LDA (VWN) gives cubic CrN (001) (4.1 Å thin film) (remark: not the ground state; doubtful) a D(E) averaged from about 0.2 eV below to about 0.2 eV above EF of 0.902 states/eV per atom and a largest atomic spin magnetic moment of 0.000 μB. vdW-DF predicts that the (010) surface of NbW3Mo8 (Cmmm) (14.1 Å film) has an electron work function of 3.7 eV.